P on the N site (4-fold site) in rhombohedral sodium azide (1 in 39) was studied in SevenNet-0 (machine-learned potential), where its substitution energy equals 1.98 eV.

Within PET-OMAD-S (machine-learned potential), the (001) face of Hf2Zn3 (space group No. 63) (4.2 Å film) is found to have a surface energy of 1.65 J/m2.